r2SCAN run on melt-quenched amorphous aluminum barium silicon strontium oxynitride (Al₀.₅₄Ba₀.₂₅Si₀.₁₆Sr₀.₀₅O₁.₁₈₇N₀.₁₆₂) (remark: a learned potential made the glass) finished: εs = 10.0